Computed values

Q: What does GW (G0W0 from HSE06) give for cotunnite HfO₂ (+1% axial strain in the [010] direction)?
A: The onset of strong absorption (10 per μm) is 6.867 eV, the reflectance at 589 nm is 14.01 %, the refractive index at 589 nm is 2.196, the extinction coefficient at 589 nm is 0.000, the refractive index at 193 nm is 2.744 and the extinction coefficient at 193 nm is 0.037.
In experiments on unstrained HfO2 (phase not stated), the refractive index is 1.95 (infrared).

Task: estimate the r²SCAN result for tetragonal uranium silicide U₃Si in I4/mcm ((100) biaxial strain, ε = +3.6%).
Answer: lattice constant c 8.842 Å, density 15.47 g/cm³, mean distance to the nearest neighbour 2.891 Å, shortest distance from Si to its first shell of neighbours 2.920 Å, longest distance from Si to its first shell of neighbours 3.092 Å and strain normal to the (100) plane -1.910 %
Experimentally, unstrained U3Si (D0c type, I4/mcm) has a = 6.029, c = 8.687 Å. Experimentally, unstrained U3Si (ε, body-centred tetragonal, I4/mcm) has a density of 15.58 g/cm³ (theoretical density).

Task: estimate the HSE06 result for orthorhombic Mn₃Ir₂PdNi₆ intermetallic in Pmm2.
Answer: calculated band gap 0.00 eV

Q: What does LAK give for TaAg2Cu in P4/mmm?
A: The density of states within about 0.2 eV of the Fermi level is 0.517 states/eV per atom and the mean Fermi velocity is 5.760 10⁵ m/s.

Q: What does r²SCAN give for Ti5In4Ga in P4/mmm (+3% uniaxial strain along [110], other dimensions held)?
A: The mean distance to the nearest neighbour is 2.923 Å, the shortest distance from Ti to its first shell of neighbours is 2.768 Å and the longest distance from Ti to its first shell of neighbours is 3.084 Å.

Task: estimate the PBEsol result for tetragonal CeLaCd₃Pb₃ intermetallic in P-4m2 ((100) biaxial strain, ε = -2.4%).
Answer: density of states within about 0.2 eV of the Fermi level 1.194 states/eV per atom, energy relative to the unstrained cell 9.706 meV/atom and mean in-plane stress, positive in tension -2.537 GPa

Q: What does MACE-MPA-0+D3(BJ) (machine-learned potential) give for tetradymite-type Bi₂Te₂Se in R-3m (+0.75% axial strain in the [1-100] direction)?
A: The volume is 32.1 Å³ per atom.

Task: estimate the r²SCAN result for tetragonal ordered SnSe₀.₈Te₀.₂ in I4/mmm (in the Pb₅Se₄Te lattice).
Answer: mean distance to the nearest neighbour 2.962 Å and mean distance from the Sn site to its 6 nearest neighbours 3.129 Å

Task: estimate the HSE06 result for IrSbTe in P213 (+2% biaxial strain in the (111) plane).
Answer: calculated band gap 1.15 eV

Q: What does HSE06 give for L12 CrPd₃ in Pm-3m?
A: The calculated band gap is 0.00 eV.

Task: estimate the optB88-vdW result for monoclinic TiAu₆In intermetallic in C2/m (remark: doubtful: it includes the strain energy of another functional's geometry).
Answer: formation energy -0.20 eV per atom

Task: estimate the HSE06 result for tetragonal KHBr₂ in I4/mcm (+1.5% shear, axes [001] and [100]).
Answer: electron effective mass 0.35 electron masses

Task: estimate the r2SCAN+SOC result for tetragonal palladium silicide Pd₆Si in P4/mmm (P = 6 GPa).
Answer: volume 14.6 Å³ per atom

Q: What does PET-MAD-S 1.6 (machine-learned potential) give for cubic ordered Sr₀.₅Ca₀.₅Y₂O₄ in F-43m ((001) biaxial strain, ε = -2.4%)?
A: The energy relative to the unstrained cell is 8.218 meV/atom and the mean in-plane stress, positive in tension is -3.365 GPa.

Task: estimate the rVV10 result for C7H7IN2O in P-1.
Answer: volume 11.4 Å³ per atom

Q: What does r²SCAN give for MoCu3Se4 in P-43m (remark: doubtful: a missing or small moment may come from starting with too little spin, or none)?
A: The density of states within about 0.2 eV of the Fermi level is 0.825 states/eV per atom.

Q: What does HSE06 give for rhombohedral lead cadmium selenide Pb₃Cd₂Se₅ in R-3m (+2% [11-20] uniaxial strain, lateral dimensions fixed)?
A: The mean distance to the nearest neighbour is 2.959 Å, the shortest distance from Se to its first shell of neighbours is 2.855 Å and the longest distance from Se to its first shell of neighbours is 3.082 Å.

Task: estimate the PET-OMAD-S+D3(BJ) (machine-learned potential) result for rhombohedral thallium tin selenide Tl₄SnSe₈ in R3m (-2.25% [0001] uniaxial strain, lateral dimensions fixed).
Answer: energy relative to the unstrained cell 2.857 meV/atom and uniaxial stress, positive in tension -1.516 GPa

Task: estimate the r²SCAN result for monoclinic titanium indium telluride Ti₂InTe₄ in P2/m.
Answer: formation energy -0.69 eV per atom

Q: What does PBEsol give for Ni4ZnGaN2 in P-6m2?
A: The volume is 10.4 Å³ per atom.

Q: What does PBEsol give for triclinic Co₉AgCu₂ intermetallic in P-1 ((001) biaxial strain, ε = -0.5%)?
A: The density of states within about 0.4 eV of the Fermi level is 1.180 states/eV per atom, the spin polarisation near the Fermi level is -72.21 %, the largest spin moment on one atom is 1.714 μB, the energy relative to the unstrained cell is 0.472 meV/atom and the mean in-plane stress, positive in tension is -1.342 GPa.

Task: estimate the r²SCAN result for monoclinic MgSiO₃ in P2₁/c ((100) biaxial strain, ε = +1%).
Answer: electron effective mass 0.44 electron masses

Q: What does HSE06 give for Sc2Ni3 in Cmce (remark: without LO-TO splitting)?
A: The highest zone-center phonon is 329 cm⁻¹.

Task: estimate the EV93 result for tetragonal gadolinium nickel phosphide GdNiP₂ in P4/nmm.
Answer: calculated band gap 0.00 eV